low-density a-InGaZnO4 (ρ = 5.53 g/cm³), In atom (neighbours O at 2.09, 2.15, 2.18, 2.20, 2.25 and 2.26 Å; nearest metal Ga at 2.79 Å; 4.91 Å from the defect) at an O vacancy holding one H (charge 0; as H on metal; the missing O was bonded to 2 In and 1 Zn; nearest metals In at 1.9 Å, In at 2.3 Å, Zn at 2.4 Å, In at 3.2 Å and Zn at 3.3 Å) / HSE06 on r²SCAN geometries (remark: not checked against measurements; a learned potential made the glass; this method's Ga and In couplings were 30 to 70% too small in two measured radicals; the isotropic part lacks core polarization; this form is never the stable one in HSE06) / isotropic ¹¹⁵In hyperfine coupling: 70.2 MHz / principal ¹¹⁵In hyperfine value (smallest in size): 69.1 MHz / principal ¹¹⁵In hyperfine value (middle in size): 69.7 MHz / principal ¹¹⁵In hyperfine value (largest in size): 71.7 MHz